DFT results

## one W atom on free-standing monolayer 1H-MoSe2 with O in place of one Se of the upper face
RPBE on r²SCAN+rVV10 geometries results
remark: the same calculation in r2SCAN+rVV10 missed its lab check; the top is a crossing of two electronic states
energy relative to the free atom (at the transition state for passing through): -0.93 eV
energy relative to an adatom on the pristine sheet (at the transition state for passing through): 0.04 eV

## H-containing amorphous SiOCN (11 at.% H, simulated as Si40O40N18C10H14), one HF molecule, at the top of the barrier in one periodic cell's bottleneck, closest contact 2.16 Å between H of the gas and N of the glass, opening centred 2.16 Å from the nearest atom of the undisturbed structure
r²SCAN+rVV10 results
remark: the glass is a bond-switching model; for the intact gas, which may also react with the glass; the gas only turns or shifts at the saddle
harmonic wavenumber of the guest with the glass held still (highest mode): 3840 cm-1
harmonic wavenumber of the guest with the glass held still (2nd highest mode): 460 cm-1
harmonic wavenumber of the guest with the glass held still (3rd highest mode): 230 cm-1
harmonic wavenumber of the guest with the glass held still (4th highest mode): 120 cm-1
harmonic wavenumber of the guest with the glass held still (5th highest mode): 110 cm-1

## In-Ga-Zn oxide (amorphous, 3:1:2 metal atomic ratio), O atom (bonded to 2 In and 2 Zn at 1.93 to 2.29 Å), melt-quench model no. 3, without defects
HSE06 on r²SCAN geometries results
remark: such values missed their lab check; a learned potential made the glass
quadrupole coupling C_Q of ¹⁷O: -1.88 MHz

## manganese–palladium neutral-atom pair in isolation, lowest-energy electronic solution found, vs. two non-interacting atoms
scalar-relativistic LDA results
remark: not checked against measurements
interaction energy (1.2 Å apart): 41.05 eV
interaction energy (1.3 Å apart): 24.71 eV
interaction energy (1.4 Å apart): 14.98 eV
interaction energy (1.5 Å apart): 7.978 eV
interaction energy (1.6 Å apart): 3.459 eV
interaction energy (1.8 Å apart): -1.211 eV

## H2O on the bare GaN(10-10) surface, coverage 1.01 per nm², reacted: split into OH (on Ga) and H (on N), 1 O-H bond opened
r²SCAN+rVV10 results
shortest bond from adsorbate O to surface Ga: 1.80 Å
shortest bond from adsorbate H to surface N: 1.02 Å

## otherwise hydrogen-terminated Ge(001) 2x1 surface, reaction GeH3* + H* → GeH2* + H2(g) (elimination from an adsorbed fragment; the group's H leaves with the other site's H) at the two atoms of one dimer (Ge-GeH3 and Ge-H), 2.56 nm² supercell
r²SCAN+rVV10 results
zero-point correction to the activation barrier: -0.10 eV

## clean (0001) surface of cobalt, reaction MoO2Cl2 → MoO2Cl* + Cl* at a full inhibitor layer of ethanol (bound by EtOH → C2H5O* + ½ H2; 5.4 per nm²), less one molecule per cell,, surface cell area 1.47 nm², p = 10 Pa
transition-state theory on optB88-vdW//r²SCAN+rVV10 results
remark: not checked against measurements; a higher saddle may lie on the way; the product can fall back, so it assumes a further step that takes 1 s; the reference layer relaxed to a lower form; with estimated vibrations
log10 of the net rate per site in s⁻¹, ignoring competing reactions (250 °C): -0.5
log10 of the net rate per site in s⁻¹, ignoring competing reactions (400 °C): -0.4
log10 of the net rate per site in s⁻¹, ignoring competing reactions (550 °C): -1.7

## gaseous AlH(SMe), name: hydrido(methanethiolato)aluminium
ωB97X-D3(BJ) results
Al-H distance (center to ligand): 1.596 Å
Al-S distance: 2.175 Å
H-Al-S angle: 114 degrees